Simulation summary

P6/mmm BaAg5(11-21) on Pm-3n W(110)
functional: r2SCAN+rVV10
interface separation energy: 2.69 J m⁻²
shortest distance across the interface: 2.66 Å
Φ(film) − Φ(substrate): -1.43 eV